Calculated properties

Q: What does r²SCAN+D3(BJ) give for Pd<sub>3</sub>SeS<sub>5</sub> in R3, no. 146 (-2% biaxial strain parallel to (0001))?
A: The DOS within ~0.2 eV of E<sub>F</sub> is 0.238 states/eV per atom, the total energy per atom referenced to zero strain is 7.488 meV per atom and the avg. in-plane stress (+ = tension) is -3.354 GPa.

Task: estimate the WC result for Ag2Sn5 in C2/m.
Answer: DOS within ~0.2 eV of E<sub>F</sub> 0.437 states/eV per atom

Q: What does r2SCAN meta-GGA give for Ti<sub>2</sub>VS<sub>2</sub>Se<sub>4</sub> in P3m1, no. 156?
A: The DOS within ~0.2 eV of E<sub>F</sub> is 0.126 states/eV per atom, the degree of spin polarisation around E<sub>F</sub> is 49.64 % and the maximum atom-resolved spin moment is 1.188 μB.

Task: estimate the WC result for TiCrAs2 in Pmc21 (on the lattice of TiMoAs2).
Answer: DOS within ~0.2 eV of E<sub>F</sub> 0.657 states/eV per atom

Q: What does SCAN give for Al<sub>8</sub>Ir in I4/mmm, no. 139 (-2.25% biaxial strain parallel to (110))?
A: The DOS within ~0.2 eV of E<sub>F</sub> is 0.405 states/eV per atom.

Q: What does DFT-LDA give for HgSiSe in P3m1 (at 3 GPa)?
A: The DOS within ~0.2 eV of E<sub>F</sub> is 0.298 states/eV per atom and the mean Fermi speed is 8.762 10⁵ m/s.

Q: What does r2SCAN meta-GGA give for La2Pd4In3Si in P-4m2 (remark: doubtful)?
A: The DOS within ~0.2 eV of E<sub>F</sub> is 0.553 states/eV per atom.

Task: estimate the DFT (PBEsol) result for V<sub>2</sub>CrCN<sub>2</sub> in I4/mmm, no. 139 (remark: not the ground state).
Answer: DOS within ~0.2 eV of E<sub>F</sub> 0.810 states/eV per atom, degree of spin polarisation around E<sub>F</sub> 10.93 %, G<sub>H</sub> 158.0 GPa, Hill-averaged Young's modulus 398.4 GPa, C<sub>11</sub> 496.4 GPa and C<sub>12</sub> 248.4 GPa

Task: estimate the AM05 result for Al<sub>5</sub>AgCu<sub>4</sub> in P4/mmm, no. 123 (using the Cu<sub>4</sub>NiAl<sub>5</sub> cell parameters).
Answer: DOS within ~0.2 eV of E<sub>F</sub> 0.317 states/eV per atom

Q: What does MS2 give for InV<sub>3</sub>N in Pm-3m, no. 221?
A: The DOS within ~0.2 eV of E<sub>F</sub> is 1.316 states/eV per atom.

Task: estimate the DFT (PBEsol) result for AlCo<sub>2</sub>Zr in Fm-3m, no. 225.
Answer: DOS within ~0.2 eV of E<sub>F</sub> 0.492 states/eV per atom, mean Fermi speed 3.144 10⁵ m/s, degree of spin polarisation around E<sub>F</sub> 54.41 %, G<sub>H</sub> 85.65 GPa, Hill-averaged Young's modulus 221.3 GPa and C<sub>11</sub> 275.9 GPa

Q: What does HSE06 hybrid DFT give for CuCaO<sub>2</sub> in P2<sub>1</sub>/m, no. 11 (at p = 2 GPa)?
A: The DOS within ~0.2 eV of E<sub>F</sub> is 0.161 states/eV per atom.